| crystal | symmetry | case | functional | remark | solution energy (without zero-point energy) [eV] | solution energy (with zero-point energy from r2SCAN) [eV] |
|---|---|---|---|---|---|---|
| Ta5N6 | P63/mcm, #193 | C_i, lowest-energy site, kick-out configuration with C on the N site, C coordinated by 1 N, host N displaced from lattice sites, C from CH4 releasing H2 | r2SCAN+rVV10 on rescaled r2SCAN geometries | not checked against measurements; the real crystal is probably full of vacancies, unlike this ideal one | 5.02 | 4.49 |